{"formula": "Si0.5Ge0.5(100) surface with OH on the Si atom and H on the Ge atom of every dimer, on alternating sides of the dimer row", "case": "etch step (*GeH)(*Si)2Si(OH) + HF(g) + H2O(g) → (*Si)2SiF(OH) + *GeH2 + H2O(g) (HF breaking the Si-Ge dimer bond, with H2O as the proton's relay), 1.22 nm² surface cell, reaction at Si breaking its 2.47 Å bond, initial-state bond distances 1.66 Å (O), 2.35 Å (Si), 2.36 Å (Si) and 2.47 Å (Ge)", "xc": "HSE06-D3(BJ)//r2SCAN+rVV10", "remark": "its k-points omit Γ, so the gap may be too wide; one random arrangement of the alloy", "calculated gap of the thin slab with its surface states (before the step) [eV]": 1.89, "highest occupied level of the slab (before the step, relative to vacuum) [eV]": -4.98, "lowest unoccupied level of the slab (before the step, relative to vacuum) [eV]": -3.09, "calculated gap of the thin slab with its surface states (after the step, with any gaseous product gone) [eV]": 1.97, "highest occupied level of the slab (after the step, with any gaseous product gone, relative to vacuum) [eV]": -5.11, "lowest unoccupied level of the slab (after the step, with any gaseous product gone, relative to vacuum) [eV]": -3.13}
{"formula": "clean (110)-oriented InP surface", "case": "reaction In(CH3)3(g) → In(CH3)2* + CH3* (dissociative adsorption; In(CH3)2 goes to the P atom and CH3 to the In atom) at two bonded surface atoms (bare In and bare P), A_cell = 1.47 nm²", "xc": "HSE06-D3(BJ)//r2SCAN+rVV10", "remark": "its k-points omit Γ, so the gap may be too wide", "calculated gap of the thin slab with its surface states (before the step) [eV]": 2.37, "highest occupied level of the slab (before the step, relative to vacuum) [eV]": -5.83, "lowest unoccupied level of the slab (before the step, relative to vacuum) [eV]": -3.46}
{"formula": "(101) surface of α-cristobalite SiO2 with 4.9 Q³ silanols per nm²", "case": "reaction O-H* + SnMe4 → O-SnMe3* + CH4 (first ligand exchange), A_cell = 1.63 nm²", "xc": "r2SCAN+rVV10", "calculated gap of the thin slab with its surface states (before the step) [eV]": 6.71, "calculated gap of the thin slab with its surface states (at the transition state) [eV]": 5.54, "calculated gap of the thin slab with its surface states (after the step, with any gaseous product gone) [eV]": 5.75}
{"formula": "(110) surface of silicon with every outermost atom terminated by a single hydrogen atom", "case": "etch step H2O2(g) → H2O (near the surface, with no covalent bond to it) + O (on the site's own Si and its neighbour Si), with the surface's Si-Si parted (the first reaction of H2O2 near the Si-Si back bond of (*Si)(*SiH)2SiF), A_cell = 1.25 nm²", "xc": "HSE06-D3(BJ)//r2SCAN+rVV10", "remark": "its k-points omit Γ, so the gap may be too wide", "calculated gap of the thin slab with its surface states (before the step) [eV]": 2.51, "highest occupied level of the slab (before the step, relative to vacuum) [eV]": -5.70, "lowest unoccupied level of the slab (before the step, relative to vacuum) [eV]": -3.18, "calculated gap of the thin slab with its surface states (with the products adsorbed) [eV]": 2.48}